Calculated properties

| Compound | System | Functional | Remark | Quadrupole coupling C_Q of ¹⁷O [MHz] |
|---|---|---|---|---|
| low-density amorphous InGaZnO₄ (5.24 g/cm³) | O atom (bonded to 2 Ga and 1 Zn; 3.77 Å from the defect) at interstitial H (charge -1; as a hydroxyl; nearest metals Ga at 2.4 Å, Zn at 2.5 Å, Ga at 2.6 Å, Zn at 2.6 Å and Zn at 3.0 Å) | LAK on r²SCAN geometries | such values missed their lab check; a learned potential made the glass; metals trap two of the electrons, and in HSE06 such forms are almost never as stable as charge +1; includes a lasting rearrangement of the glass | 5.10 |